First-principles data

[r2SCAN+rVV10] Na₃C₂₆(BH₄)₂ (#143): net magnetization = 0.0 μB/atom
[r2SCAN] Rh₃PdIn₄ (#139): net magnetization = 0.0 μB/atom
[r2SCAN] AlTiVO4 (Imma): net magnetization = 0.0 μB/atom
[r2SCAN] Y₂Tc₃Ga (#194): net magnetization = 0.0 μB/atom
[r2SCAN] ordered HfGe₀.₅Si₀.₅O₄ (#12): net magnetization = 0.0 μB/atom
[r2SCAN] La3Nd4Al8ThO24 (R32) (remark: 4f moments left out): net magnetization = 0.0 μB/atom
[r2SCAN] CaLaZn(PO₄)F₄ (#82): net magnetization = 0.0 μB/atom
[optB86b-vdW] GaS₂ (#115): net magnetization = 0.0 μB/atom